Simulation summary

a slab model of the tetragonal Hf0.5Zr0.5O2 (001) surface (P42/nmc, free-standing, 4 cation layers) (indexed on a 3.6 × 3.6 × 5.2 Å cell, Hf and Zr in alternate planes, in-plane lattice relaxed, with areas as cut, bare) was studied in one-shot HSE06 on r²SCAN+rVV10 orbitals and geometries (remark: not checked against measurements; the film left that phase as it relaxed, and what it became depends on the search; the k-mesh can miss a band edge), where its ionisation energy (mean of both faces) equals 9.26 eV, its electron affinity (mean of both faces) equals 3.39 eV and its calculated band gap (counting any surface states) equals 5.87 eV.
Within HSE06 on r²SCAN+rVV10 geometries, a free-standing (100) film of 4 cation layers cut from monoclinic (P21/c) HfO2 (bare) (remark: this method missed its lab check; the k-mesh can miss a band edge) is found to have an ionisation energy (from the bulk band edge, mean of both faces) of 8.68 eV.
a free-standing (110) film of 4 cation layers cut from rutile (P42/mnm) TiO2 (2×1 cell, with 2 H2O taken up on each face per 38 Å² cell) was studied in one-shot HSE06 on r²SCAN+rVV10 orbitals and geometries (remark: not checked against measurements; sensitive to the arrangement of H; the k-mesh can miss a band edge), where its ionisation energy (mean of both faces) equals 7.11 eV.
a free-standing (100) slab of polar orthorhombic (Pca21) ZrO2 with 6 cation layers (c as the polar axis, uptake of 2 NH3 per surface in a 26 Å² cell) was studied in r²SCAN+rVV10 (remark: not checked against measurements; sensitive to the arrangement of H; the k-mesh can miss a band edge), where its ionisation energy (mean of both faces) equals 4.46 eV.
a free-standing rock-salt (Fm-3m) MgO(210) slab with 11 cation layers (unpassivated) was studied in HSE06 on r²SCAN+rVV10 geometries (remark: this method missed its lab check; the k-mesh can miss a band edge), where its ionisation energy (from the bulk band edge, mean of both faces) equals 6.26 eV.
a free-standing (11-20) film of 2 cation layers cut from α (corundum, R-3c) Ga2O3 (indexed on a 5.0 × 5.0 × 13.4 Å cell, bare) was studied in one-shot HSE06 on r²SCAN+rVV10 orbitals and geometries (remark: this method missed its lab check; it may have no barrier to the lower form; only metastable; the k-mesh can miss a band edge), where its ionisation energy (from the bulk band edge, mean of both faces) equals 9.09 eV.
Within r²SCAN+rVV10, the 6-cation-layer α-Al2O3(10-10) slab (corundum, R-3c) in vacuum (indexed with a = 4.8 Å, b = 4.8 Å, c = 13.0 Å, no adsorbates) (remark: not checked against measurements; the k-mesh can miss a band edge) is found to have an ionisation energy (mean of both faces) of 6.89 eV, an electron affinity (mean of both faces) of 2.91 eV and a calculated band gap (counting any surface states) of 3.98 eV.
Within one-shot HSE06 on r²SCAN+rVV10 orbitals and geometries, an isolated slab of 6 cation layers cleaved from bulk rutile SnO2 (P42/mnm) along the (101) plane (each surface carrying 1 added HF per 27 Å²) (remark: not checked against measurements; sensitive to the arrangement of H; the k-mesh can miss a band edge) is found to have an ionisation energy (mean of both faces) of 9.26 eV.
a free-standing (110) film of 4 cation layers cut from rutile (P42/mnm) GeO2 (2×1 cell, with 2 × (O replaced by NH) on each face per 36 Å² cell) was studied in one-shot HSE06 on r²SCAN+rVV10 orbitals and geometries (remark: not checked against measurements; sensitive to the arrangement of H; the k-mesh can miss a band edge), where its ionisation energy (mean of both faces) equals 6.66 eV, its electron affinity (mean of both faces) equals 3.33 eV and its calculated band gap (counting any surface states) equals 3.32 eV.